Calculated properties

At the r2SCAN+rVV10 level, ordered Ba0.75Sr0.25O2 (C2/m, monoclinic) shows a density of 5.54 g/cm³, an energy above competing phases of 12 meV/atom and a cohesive energy of 4.77 eV/atom.